Simulation summary

BaNiAuP (P4/nmm), (101) surface, 11.0 Å film by GAM => electron work function 2.95 eV
Ge2TiZr3 (Fmm2, orthorhombic) by r²SCAN => ΔE_f -0.74 eV/atom
Mg6In2N (Fm-3m), (111) surface, 10.2 Å film by HSE06 (remark: doubtful: it includes the strain energy of another functional's geometry) => E_surf 0.59 J m-2
bcc Au by PBEsol => density of states N(E) averaged over approximately E_F ± 0.4 eV 0.280 states/eV per atom
Cu8Ge (I4/mmm), (100) surface, 11.4 Å film by LDA => electron work function 4.76 eV
Ag4CuLi (Amm2, orthorhombic) by AM05 (remark: doubtful: it includes the strain energy of another functional's geometry) => mixing enthalpy with respect to Amm2 Ag5Cu and Amm2 Li5Cu -62.81 meV atom⁻¹
(0001) Ag8Cu surface (R-3, rhombohedral), 13.8 Å film by PBEsol => electron work function 4.53 eV
Hf4S5Te3 (Pm, monoclinic), neutral S monovacancy (site 1 of 5), 24-atom cell, from the pure elements by TM (remark: doubtful: it includes the strain energy of another functional's geometry) => formation enthalpy 4.38 eV
ScAgZn2 (Fm-3m) by r²SCAN => computed E_gap 0.00 eV
TeZr7 (Fm-3m, cubic), P on the Te site, 1 in 4 by r²SCAN => lattice constant a 8.930 Å, mean dopant-site bond length (CN = 12) 3.074 Å, per-atom volume change ΔV/V_0 -1.524 %
Mn5Nb4Zr (P4/mmm, tetragonal) by r²SCAN => atomic volume 14.5 Å3/atom
PdSn5 (Fmmm, orthorhombic), Ga on the Sn site (site 1 of 3), 1 in 20 by r²SCAN => substitution energy E_sub 0.02 eV
MoReS3Se (Cm, monoclinic) by rVV10 => density of states N(E) averaged over approximately E_F ± 0.2 eV 0.507 states/eV per atom
Y3Ir (Pnma), (010) surface, 9.2 Å film by PBEsol => E_surf 1.07 J m-2
ZrTi6Si4 (R-3m) by r²SCAN => computed E_gap 0.00 eV
(100) AlNTi surface (I-4m2, tetragonal), 8.3 Å film by r²SCAN => E_surf 1.12 J m-2